Zr$_3$NiRhPdAl$_3$ (space group P$\bar{6}$, #174), (10$\bar{1}$0) surface, Al termination above ZrNiAl, Al and Rh by DFT (r2SCAN) → electron work function 4.12 eV
MoIr3 (space group P63/mmc), Ir migration by the vacancy mechanism, path: the easiest that leads in all three directions by r2SCAN on a learned potential's paths → migration energy for three-dimensional diffusion 3.29 eV
Pt$_2$ZrGa (space group Cmcm, #63), dilute limit of Cu doping by DFT (r2SCAN) (remark: it replaces Ga) → solution energy E$_{sol}$ at solute saturation 0.42 eV, misfit volume ΔV -2.4 Å³ per solute atom
TiP2O6F2 (space group P-3m1), (0001) surface, ending in F over P by r2SCAN+rVV10 → specific surface energy 0.15 J/m²